Crystal & Case & Method & Remark & Result \\
\hline
the gas-phase reaction Sn(NCO)4 → Sn(NCO)3 + NCO & - & r2SCAN-D4//PBE0-D3(BJ) & not checked against measurements & bond-breaking enthalpy at 298 K 321.3 kJ mol⁻¹ \\
gas-phase reaction MoH5 → MoH4 + H & - & ωB97M-V//PBE0-D3(BJ) & not checked against measurements & bond-breaking enthalpy at 298 K 207.0 kJ mol⁻¹; Gibbs free energy of reaction at 298 K and 1 bar 179 kJ mol⁻¹; Gibbs free energy of reaction at 500 K and 1 bar 159 kJ mol⁻¹; Gibbs free energy of reaction at 700 K and 1 bar 138 kJ mol⁻¹ \\
gas-phase reaction SiCl4 → SiCl3 + Cl & - & ωB97M-V//PBE0-D3(BJ) & - & bond-breaking enthalpy at 298 K 462.3 kJ mol⁻¹; Gibbs free energy of reaction at 298 K and 1 bar 417 kJ mol⁻¹; Gibbs free energy of reaction at 500 K and 1 bar 385 kJ mol⁻¹; Gibbs free energy of reaction at 700 K and 1 bar 354 kJ mol⁻¹ \\
gas-phase reaction TaF4(NHtBu) → TaF4 + NHtBu & - & CCSD(T)//PBE0-D3(BJ) & not checked against measurements & bond-breaking enthalpy at 298 K 394.3 kJ mol⁻¹ \\
gas-phase reaction InF(OH)2 → In(OH)2 + F & - & CCSD(T)//PBE0-D3(BJ) & not checked against measurements & bond-breaking enthalpy at 298 K 447.1 kJ mol⁻¹ \\
gas-phase reaction MoO2Cl2 → MoO2Cl + Cl & - & ωB97M(2)//PBE0-D3(BJ) & - & bond-breaking enthalpy at 298 K 413.4 kJ mol⁻¹ \\
the gas-phase reaction Sc(Me-amd)3 → Sc(Me-amd)2 + Me-amd & Me-amd: N,N'-dimethylacetamidinato & PBE0-D3(BJ) & not checked against measurements & bond-breaking enthalpy at 298 K 436.9 kJ mol⁻¹; entropy of reaction, ΔS$_{rxn}$ (T = 298 K, P = 1 bar) 204 J/(mol K) \\
the gas-phase reaction TaCl → Ta + Cl & - & PBE0-D3(BJ) & spin-orbit coupling is treated only roughly; a ground state's spin is unsure & bond-breaking enthalpy at 298 K 412.9 kJ mol⁻¹; entropy of reaction, ΔS$_{rxn}$ (T = 298 K, P = 1 bar) 94 J/(mol K) \\
gas-phase reaction Y(C5Me5)3 → Y(C5Me5)2 + C5Me5 & - & ωB97M-V//PBE0-D3(BJ) & not checked against measurements & bond-breaking enthalpy at 298 K 241.9 kJ mol⁻¹; Gibbs free energy of reaction at 298 K and 1 bar 159 kJ mol⁻¹; Gibbs free energy of reaction at 500 K and 1 bar 103 kJ mol⁻¹; Gibbs free energy of reaction at 700 K and 1 bar 49 kJ mol⁻¹ \\
the gas-phase reaction BiH2(vinyl) → BiH2 + vinyl & - & ωB97M-V//PBE0-D3(BJ) & not checked against measurements & bond-breaking enthalpy at 298 K 232.0 kJ mol⁻¹; Gibbs free energy of reaction at 298 K and 1 bar 184 kJ mol⁻¹; Gibbs free energy of reaction at 500 K and 1 bar 151 kJ mol⁻¹; Gibbs free energy of reaction at 700 K and 1 bar 118 kJ mol⁻¹ \\
gas-phase reaction SnCl4(OMe2) → SnCl4 + Me2O & - & ωB97M-V//PBE0-D3(BJ) & not checked against measurements & bond-breaking enthalpy at 298 K 37.8 kJ mol⁻¹; Gibbs free energy of reaction at 298 K and 1 bar -5 kJ mol⁻¹; Gibbs free energy of reaction at 500 K and 1 bar -36 kJ mol⁻¹; Gibbs free energy of reaction at 700 K and 1 bar -66 kJ mol⁻¹ \\
gas-phase reaction Zn(nBu)Cl → ZnCl + nBu & - & CCSD(T)//PBE0-D3(BJ) & the same calculation in ωB97M-V missed its lab check & bond-breaking enthalpy at 298 K 313.4 kJ mol⁻¹ \\
gas-phase reaction SiMe3(OEt) → SiMe3 + OEt & - & r2SCAN-D4//PBE0-D3(BJ) & not checked against measurements & bond-breaking enthalpy at 298 K 455.8 kJ mol⁻¹ \\
the gas-phase reaction AsFCl2 → AsCl2 + F & - & ωB97M(2)//PBE0-D3(BJ) & - & bond-breaking enthalpy at 298 K 441.4 kJ mol⁻¹ \\
gas-phase reaction GeH3(OMe) → GeH2(OMe) + H & - & PBE0-D3(BJ) & - & bond-breaking enthalpy at 298 K 332.5 kJ mol⁻¹; entropy of reaction, ΔS$_{rxn}$ (T = 298 K, P = 1 bar) 123 J/(mol K) \\
gas-phase reaction GaF3(NCMe) → GaF3 + MeCN & NCMe: acetonitrile & ωB97M-V//PBE0-D3(BJ) & this method missed its lab check & bond-breaking enthalpy at 298 K 109.6 kJ mol⁻¹; Gibbs free energy of reaction at 298 K and 1 bar 70 kJ mol⁻¹; Gibbs free energy of reaction at 500 K and 1 bar 42 kJ mol⁻¹; Gibbs free energy of reaction at 700 K and 1 bar 13 kJ mol⁻¹ \\